[DFT-HSE06] Co2AuCuSn4(10-10) slab [P-3m1], 7.0 Å thick film: electronic density of states near the Fermi level (within about 0.2 eV) = 0.374 states/eV per atom
[r2SCAN+rVV10] Ir5CuAl4(110) slab [P4/mmm], 4.2 Å thick film: electronic density of states near the Fermi level (within about 0.2 eV) = 0.729 states/eV per atom
[DFT-r2SCAN] Mg2YAu [Cmcm], (100) surface, 10.9 Å film: electronic density of states near the Fermi level (within about 0.2 eV) = 0.639 states/eV per atom
[DFT (LDA)] In3Te(110) slab [Pnma], 8.8 Å thick film (remark: doubtful): electronic density of states near the Fermi level (within about 0.2 eV) = 0.248 states/eV per atom
[MGGAC] Sr2RhGa [R3m]: electronic density of states near the Fermi level (within about 0.2 eV) = 0.672 states/eV per atom
[r2SCAN+SOC] BaRh2Zn [R3m]: electronic density of states near the Fermi level (within about 0.2 eV) = 0.949 states/eV per atom, average Fermi velocity = 2.019 10⁵ m/s
[DFT-PBEsol] ZrIrP [P-62m], (10-10) surface, 16.6 Å film (remark: doubtful: the cell's symmetry or starting geometry may have kept it from a lower structure): electronic density of states near the Fermi level (within about 0.2 eV) = 0.657 states/eV per atom
[mTASK] BaSrIn(110) slab [F-43m], 14.4 Å thick film (remark: doubtful: the run may have ended in a false, metastable or unconverged electronic or spin state): electronic density of states near the Fermi level (within about 0.2 eV) = 1.463 states/eV per atom